When LaOSe [Cmce] (temperature: 300) is calculated with Boltzmann equation in PET-MAD (on a structure that the potential relaxed and DFT didn't), the phonon mean free path at 50% cumulative lattice thermal conductivity at 300 K (BTE, machine-learning potential) is 15.5 nm.
We ran Boltzmann equation in PET-MAD (on a structure that the potential relaxed and DFT didn't) on buetschliite (K₂Ca(CO₃)₂) (temperature: 300) and found that its phonon mean free path at 50% cumulative lattice thermal conductivity at 300 K (BTE, machine-learning potential) is 2.7 nm.
We ran Boltzmann equation in PET-MAD (on a structure that the potential relaxed and DFT didn't) on GaAcO₃ [Pm3̄m] (temperature: 300) and found that its phonon mean free path at 50% cumulative lattice thermal conductivity at 300 K (BTE, machine-learning potential) is 6.7 nm.
We ran Boltzmann equation in PET-MAD (on a structure that the potential relaxed and DFT didn't) on Ti2IrAuSn2 [P-4m2] (temperature: 300) and found that its phonon mean free path at 50% cumulative lattice thermal conductivity at 300 K (BTE, machine-learning potential) is 89.9 nm.
When Ce₂SbON [I4̄m2] (temperature: 300) is calculated with Boltzmann equation in PET-OMat (on a structure that the potential relaxed and DFT didn't), the phonon mean free path at 50% cumulative lattice thermal conductivity at 300 K (BTE, machine-learning potential) is 15.5 nm.
We ran Boltzmann equation in PET-OMAD (on a structure that the potential relaxed and DFT didn't) on PtGeS [Pmn21] (temperature: 300) and found that its phonon mean free path at 50% cumulative lattice thermal conductivity at 300 K (BTE, machine-learning potential) is 159.7 nm.
When ZnCN₂ [Cmc2₁] (temperature: 300) is calculated with Boltzmann equation in PET-MAD (on a structure that the potential relaxed and DFT didn't), the phonon mean free path at 50% cumulative lattice thermal conductivity at 300 K (BTE, machine-learning potential) is 27.1 nm.
We ran Boltzmann equation in PET-OMAD (on a structure that the potential relaxed and DFT didn't) on ordered Ba₀.₅Sr₀.₅Be₂N₂ [I422] (temperature: 300) and found that its phonon mean free path at 50% cumulative lattice thermal conductivity at 300 K (BTE, machine-learning potential) is 10.5 nm.
We ran Boltzmann equation in PET-OMAD (on a structure that the potential relaxed and DFT didn't) on ScGeAsS2 [Pmn21] (temperature: 300) and found that its phonon mean free path at 50% cumulative lattice thermal conductivity at 300 K (BTE, machine-learning potential) is 33.5 nm.
We ran Boltzmann equation in PET-MAD (on a structure that the potential relaxed and DFT didn't) on NaAgSr₂O₄ [P4/mmm] (temperature: 300) and found that its phonon mean free path at 50% cumulative lattice thermal conductivity at 300 K (BTE, machine-learning potential) is 9.2 nm.
We ran Boltzmann equation in PET-MAD (on a structure that the potential relaxed and DFT didn't) on HfSeS [P-3m1] (temperature: 300) and found that its phonon mean free path at 50% cumulative lattice thermal conductivity at 300 K (BTE, machine-learning potential) is 72.4 nm.
We ran Boltzmann equation in PET-MAD (on a structure that the potential relaxed and DFT didn't) on löllingite (FeAs₂) (temperature: 300) and found that its phonon mean free path at 50% cumulative lattice thermal conductivity at 300 K (BTE, machine-learning potential) is 55.3 nm.